Computed values

r2SCAN+rVV10 gives wurtzite AlN alloyed with Sc at 27.1% of the cation sites ((0001) epitaxial film, +1% biaxial strain, alloy modeled by one Al35Sc13N48 SQS) (remark: not checked against measurements) a static permittivity perpendicular to c (at fixed strain) of 9.27 and a static permittivity along c (at fixed strain) of 12.75.
DFT (r2SCAN) gives Fe in Im-3m (in shear on (001) along [100], other stresses relaxed) (remark: functionals differ widely for this metal) a true shear stress (at 14% shear strain) of 10.8 GPa, a true shear stress (at 14.4% shear strain) of 10.6 GPa and a true shear stress (at 14.9% shear strain) of 9.60 GPa.
r2SCAN with semicore states predicts that a Ga atom (bonded to 4 O at 1.83 to 1.92 Å) in amorphous In-Ga-Zn-O (In:Ga:Zn = 2:3:1) (quenched, defect-free, sample ID 1) (remark: such values missed their lab check; a learned potential made the glass) has a quadrupole coupling C_Q of ⁷¹Ga of -26.7 MHz.
DFT (PBEsol) gives pseudomorphic W on Zr(0001) (remark: the same calculation in r2SCAN+rVV10 missed its lab check on wetting; includes a change of the substrate itself) an energy per atom to add monolayer 1 from the unstrained bulk metal (negative if it wets) of 1.69 eV, an energy per atom to add monolayer 2 from the unstrained bulk metal of 0.24 eV, a change in surface energy from the first monolayer, against the bulk metal of 3.08 J/m², a binding energy per atom of the first monolayer against free atoms (positive if bound) of 7.45 eV and an energy per atom to bury the first monolayer under the substrate's top layer of -1.03 eV.